underdense amorphous InGaZnO4 of density 5.53 g/cm³, Zn atom (bonded to 3 O; to 4 O without the defect; 3.14 Å from the defect) at an O vacancy (charge +2; the missing O was bonded to 2 In and 1 Ga; nearest metals In at 2.4 Å, In at 2.5 Å, Ga at 2.9 Å, Ga at 3.0 Å and Zn at 3.1 Å) by r²SCAN (remark: such values missed their lab check; a learned potential made the glass) → electric quadrupole interaction constant C_Q(⁶⁷Zn) 51.8 MHz, EFG asymmetry parameter η 0.66
Al(CH3)3 on the Al/Sc-terminated Al3Sc(111) surface at an initial Sc adatom coverage of 10.3 nm⁻², 1.16 nm² cell by rev-vdW-DF2 (remark: this method missed its lab check on clean surfaces; the surface itself rearranges; the program warned about an electronic state) → E_ads (negative if bound) -2.58 eV, adsorption energy penalty vs. the clean surface (positive = weaker binding) -1.50 eV
alpha-cristobalite SiO2 (101) surface, single silanol coverage 4.9 /nm², reaction O-SiH3* + N2H4 → O-SiH2(NHNH2)* + H2 (co-reactant's ligand exchange; following O-H* + SiH3(NiPr2) → O-SiH3* + HNiPr2; the grafted Si is bonded to one O of the surface), 1.63 nm² cell by transition-state theory on r²SCAN+rVV10 (remark: this method missed its lab check on barriers; a higher saddle may lie on the way) → log10 of the number of barrier crossings per second per free site from the gas at 1 Torr, 200 °C -3.7, log10 of the number of barrier crossings per second per free site from the gas at 1 Torr, 300 °C -3.1, log10 of the number of barrier crossings per second per free site from the gas at 1 Torr, 400 °C -2.6, log10 of the rate coefficient in s⁻¹ for crossing the barrier out of the adsorbed state at 100 °C -4.9, log10 of the rate coefficient in s⁻¹ for crossing the barrier out of the adsorbed state at 200 °C -1.4, log10 of the rate coefficient in s⁻¹ for crossing the barrier out of the adsorbed state at 300 °C 0.9
Si(111) with one H on each top Si atom, etch step (*Si)SiH3 → *SiH + SiH2(g) (SiH2 leaving), 1.15 nm² cell by ωB97M-V//r²SCAN+rVV10 with a CCSD(T) cluster correction (remark: r2SCAN+rVV10 missed its lab check on desorption; a structure isn't fully relaxed) → reaction energy with the separated products as the final state 2.76 eV